DFT results

rock-salt MgO with 2 Sc for Mg and 2 N for O in 16 formula units, lowest arrangement found, stress-free, space group Fmmm
functional: r²SCAN+rVV10
remark: not checked against measurements
fractional contribution of nitrogen to the conduction band edge: 0.06